We ran r²SCAN with HSE06 band edges on a Pb_Hf center in orthorhombic ordered Hf0.5Zr0.5O2 [Cmmm] and found that its ZPL energy for electron capture by the -1 charge state is 2.69 eV, its reorganization energy for electron capture by the q = -1 defect is 1.01 eV, its mean phonon energy of the q → q − 1 electron-capture transition with q = -1 is 72 meV, its lower bound to the Huang-Rhys S factor for electron capture at a centre in charge state -1 is 14.0, its classical nonradiative multiphonon (NMP) barrier for electron capture in charge state -1 is 0.71 eV and its full width at half maximum of the emission band at room temperature for electron capture at charge -1 is 0.67 eV.

We ran r²SCAN with HSE06 band edges on Zr on Al's site in Al7BN8 [Cm] (an ordered alloy, on the 4b site with 4 N neighbours at a mean 1.90 Å) (remark: this method missed its lab check on levels) and found that its zero-phonon line (ZPL) for hole capture at q = 0 is 3.75 eV, its lattice relaxation energy for hole capture by the 0 charge state is 0.92 eV, its ⟨ħω⟩ (h⁺ capture, initial q = 0) is 85 meV, its lower bound on the Huang–Rhys factor S for hole capture in charge state 0 is 10.9, its classical barrier for nonradiative hole capture in charge state 0 is 2.18 eV and its emission linewidth at room temperature for hole capture by the 0 charge state is 0.68 eV.

We ran HSE06 on an As_i center in orthorhombic Si2CN4 [Aea2] (remark: a lower state may be missing; this method missed its lab check on levels) and found that its zero-phonon line (ZPL) for hole capture at q = -1 is 2.95 eV, its lattice relaxation energy for hole capture by the -1 charge state is 1.28 eV, its ⟨ħω⟩ (h⁺ capture, initial q = -1) is 86 meV, its classical barrier for nonradiative hole capture in charge state -1 is 0.55 eV, its vertical emission energy for radiative hole capture by the -1 state is 1.67 eV and its emission linewidth at room temperature for hole capture by the -1 charge state is 0.81 eV.

When an Ar_i center in magnesium oxide (MgO) is calculated with DD-RSH-CAM (remark: the carriers may be the host's own; a lower state may be missing; a charge may not be stable; the guest may have taken a host atom's site; this method missed its lab check on levels), the ZPL energy for electron capture by the +3 charge state is 7.43 eV, the reorganization energy for electron capture by the q = +3 defect is 1.64 eV, the mean phonon energy of the q → q − 1 electron-capture transition with q = +3 is 116 meV, the lower bound to the Huang-Rhys S factor for electron capture at a centre in charge state +3 is 14.1, the classical nonradiative multiphonon (NMP) barrier for electron capture in charge state +3 is 5.09 eV and the vertical emission energy for radiative electron capture by the +3 state is 5.79 eV.

When a H_i center in ferroelectric LiNbO3 is calculated with DD-RSH-CAM (remark: a lower state may be missing; not checked against measurements), the zero-phonon line (ZPL) for hole capture at q = 0 is 5.13 eV, the lattice relaxation energy for hole capture by the 0 charge state is 1.06 eV, the ⟨ħω⟩ (h⁺ capture, initial q = 0) is 92 meV, the lower bound on the Huang–Rhys factor S for hole capture in charge state 0 is 11.5, the classical barrier for nonradiative hole capture in charge state 0 is 3.93 eV and the vertical emission energy for radiative hole capture by the 0 state is 4.08 eV.

We ran DD-RSH-CAM on a Sr_Ga center in gallium nitride (GaN) (remark: this method missed its lab check on levels) and found that its ZPL energy for electron capture by the 0 charge state is 2.49 eV, its reorganization energy for electron capture by the q = 0 defect is 0.70 eV, its mean phonon energy of the q → q − 1 electron-capture transition with q = 0 is 53 meV, its lower bound to the Huang-Rhys S factor for electron capture at a centre in charge state 0 is 13.2, its classical nonradiative multiphonon (NMP) barrier for electron capture in charge state 0 is 1.14 eV and its vertical emission energy for radiative electron capture by the 0 state is 1.79 eV.

We ran r²SCAN with HSE06 band edges on La on B's site in BN [F-43m] (remark: not converged with the cell's size) and found that its ZPL energy for electron capture by the +1 charge state is 4.56 eV, its reorganization energy for electron capture by the q = +1 defect is 0.67 eV, its mean phonon energy of the q → q − 1 electron-capture transition with q = +1 is 89 meV, its lower bound to the Huang-Rhys S factor for electron capture at a centre in charge state +1 is 7.5, its classical nonradiative multiphonon (NMP) barrier for electron capture in charge state +1 is 5.67 eV and its full width at half maximum of the emission band at room temperature for electron capture at charge +1 is 0.59 eV.

We ran DD-RSH-CAM on a Cu_Cd center in zinc blende CdS [F-43m] (remark: this method missed its lab check on levels) and found that its ZPL energy for electron capture by the 0 charge state is 0.41 eV, its reorganization energy for electron capture by the q = 0 defect is 0.27 eV, its mean phonon energy of the q → q − 1 electron-capture transition with q = 0 is 27 meV, its lower bound to the Huang-Rhys S factor for electron capture at a centre in charge state 0 is 9.8 and its classical nonradiative multiphonon (NMP) barrier for electron capture in charge state 0 is 0.02 eV.